DFT results

| formula | symmetry | method | remark | heat of formation [eV/atom] |
|---|---|---|---|---|
| Ca2ThS4 | Cmmm | LDA | doubtful: it includes the strain energy of another functional's geometry | -2.1 |